DFT results

| Compound | Symmetry | Case | Functional | Result |
|---|---|---|---|---|
| LiCsGeF6 | P312 | - | WC | formation energy -2.76 eV/atom |
| ordered Ga0.25Al0.75As0.25Sb0.75 | R3m | - | HSE06 hybrid DFT | volume 27.6 Å³/atom |
| Ag3CuNa2Cl6 | C2 | (100)-plane biaxial strain: -3.6%, cell clamped out of plane | ωB97X | theoretical band gap 7.57 eV |
| Ag4Zn2Ge | Cmmm | - | PET-OMat-S (machine-learned potential) | formation energy 0.05 eV/atom |